When orthorhombic GaAl₅As₅P (Pmm2) is calculated with GGA-PBE, the relative permittivity εr (electronic contribution, averaged over directions) is 9.934 and the long-wavelength refractive index n∞ averaged over polarisation directions is 3.152.
We ran r²SCAN on orthorhombic Ta₂O₅ (Cmmm) and found that its calculated energy band gap is 2.69 eV. As measured, Ta2O5 (phase not stated) has a band gap of 3.9 eV.
We ran MACE-MPA-0 (machine-learned potential) on a Zn dopant on an Al site (ZnAl) (site 1 of 3) in monoclinic Al₃GaO₆ (Cm) (substituted fraction x = 1/9) and found that its substitution energy is 5.20 eV.
When trigonal Ta₂NbC₃ (P-3m1) is calculated with GGA-PBE, the average DOS within approximately ±0.2 eV of the Fermi level is 0.292 states/eV per atom.